At the r2SCAN level, MgZn17In (R3m, rhombohedral) shows a states at the Fermi level of 0.30 per eV per atom.

According to r2SCAN, RhAu2Ga8 (C2/m, monoclinic) has a states at the Fermi level of 0.32 per eV per atom.

At the r²SCAN+rVV10 level, BaMo6Te3S3 (P-6, hexagonal) shows a states at the Fermi level of 0.013 per eV per atom.

At the r2SCAN level, V3Fe2Al2 (R-3m, rhombohedral) shows a states at the Fermi level of 0.42 per eV per atom.

At the r²SCAN+rVV10 level, PdCrTe6 (P-1, triclinic) shows a states at the Fermi level of 0.39 per eV per atom.

According to r²SCAN+rVV10, BiIn4Te3 (I4/mmm, tetragonal) has a states at the Fermi level of 0.35 per eV per atom.

At the r2SCAN level, Na2Cu2TiSe4 (C2/m) shows a states at the Fermi level of 0.11 per eV per atom.

At the r2SCAN level, MgPd6Cu5 (Immm, orthorhombic) shows a states at the Fermi level of 0.25 per eV per atom.

According to r2SCAN, RhPtAs (F-43m, cubic) has a states at the Fermi level of 0.76 per eV per atom.

At the r2SCAN level, Ni3Rh2Te8 (C2/m, monoclinic) shows a states at the Fermi level of 0.53 per eV per atom.

At the r2SCAN level, Ir4Si5 (P2_1/m, monoclinic) shows a states at the Fermi level of 0.14 per eV per atom.

At the r²SCAN+U level, BaSrMo2O6 (I4/mmm) shows a states at the Fermi level of 0.14 per eV per atom.

According to r2SCAN, MgAu5Zn4 (P4/mmm, tetragonal) has a states at the Fermi level of 0.23 per eV per atom.

At the r2SCAN level, Hf3NiAl3Ge2 (P-62m, hexagonal) shows a states at the Fermi level of 0.40 per eV per atom.

According to r2SCAN, Ta3Mo5 (Immm, orthorhombic) has a states at the Fermi level of 0.45 per eV per atom.

At the r2SCAN level, SrNi3Zn6 (R3m) shows a states at the Fermi level of 0.33 per eV per atom.

According to r2SCAN, GdNiGe (Pnma, orthorhombic) has a states at the Fermi level of 0.64 per eV per atom.

At the r2SCAN level, YSi2 (P6/mmm) shows a states at the Fermi level of 0.61 per eV per atom.

At the r2SCAN level, φ-Mn3Al10 shows a states at the Fermi level of 0.33 per eV per atom.

At the r2SCAN level, MnNi12Ge3 (P4/mmm) shows a states at the Fermi level of 0.61 per eV per atom.

According to r2SCAN, Mg6HgCd2 (P-62m) has a states at the Fermi level of 0.28 per eV per atom.

At the r2SCAN level, AlHf3N2 (P6_3/mmc, hexagonal) shows a states at the Fermi level of 0.28 per eV per atom.

According to r2SCAN, KPuN2 (R-3m) has a states at the Fermi level of 0.36 per eV per atom.

At the r2SCAN level, RhPd2Ga8 (C2/m, monoclinic) shows a states at the Fermi level of 0.32 per eV per atom.